First-principles data

[PET-OMAD-S (machine-learned potential)] RbKC2 (space group Cc): transverse speed of sound in a polycrystal = 1.461 km/s, elastic Debye temperature = 163.2 K
[r²SCAN] Pt3Mn4 (space group R3) (remark: not the ground state): transverse speed of sound in a polycrystal = 2.095 km/s, elastic Debye temperature = 282.1 K
[SevenNet-0+D3(BJ) (machine-learned potential)] Be2CuScTe4 (space group Ama2, no. 40): transverse speed of sound in a polycrystal = 1.382 km/s, elastic Debye temperature = 158.3 K
[SevenNet-l3i5 (machine-learned potential)] BaCoFeP2 (space group F222, no. 22): transverse speed of sound in a polycrystal = 2.793 km/s, elastic Debye temperature = 353.6 K
[GGA-PBEsol] silver bifluoride (space group P63/mmc, no. 194) (remark: doubtful: two programs disagree under PBEsol): transverse speed of sound in a polycrystal = 0.914 km/s, elastic Debye temperature = 129.1 K
[r²SCAN] AsC2CuMn4 (space group P-6m2, no. 187), on the lattice of Mn4AuC2As: transverse speed of sound in a polycrystal = 2.864 km/s, elastic Debye temperature = 416.4 K
[r²SCAN] AlNb2Mo (space group Immm): transverse speed of sound in a polycrystal = 2.956 km/s, elastic Debye temperature = 385.1 K
[HSE] CsMg2Cd2As3 (space group P4mm): transverse speed of sound in a polycrystal = 1.887 km/s, elastic Debye temperature = 206.2 K
[MACE-MPA-0 (machine-learned potential)] GaI3Na2 (space group C2/m, no. 12), C2/m order: transverse speed of sound in a polycrystal = 1.415 km/s, elastic Debye temperature = 142.6 K
[MACE-MPA-0 (machine-learned potential)] Ba4TeSI2 (space group P-1): transverse speed of sound in a polycrystal = 1.622 km/s, elastic Debye temperature = 157.0 K
[r²SCAN] MoTiV2 (space group Immm, no. 71): transverse speed of sound in a polycrystal = 2.905 km/s, elastic Debye temperature = 397.3 K
[GGA-PBEsol] FeGeSn2Sr (space group I4mm, no. 107): transverse speed of sound in a polycrystal = 1.953 km/s, elastic Debye temperature = 231.4 K